P-4m2 Si3Ge with 7.5×10²⁰ Ti atoms/cm³ occupying 6.25% of the Ge positions, ordered-alloy model without spin-orbit coupling, periodic arrangement of neutral dopant atoms, undoped bulk r2SCAN cell dimensions by DFT (r2SCAN) (remark: not checked against measurements) => mean energy of the Ti d level in the valence band (above the valence band edge) -0.71 eV, bottom of the Ti d level in the valence band (above the valence band edge) -1.00 eV, top of the Ti d level in the valence band (above the valence band edge) -0.23 eV, filling of the Ti d level in the valence band 100 %, share on Ti of the Ti d level in the valence band 28 %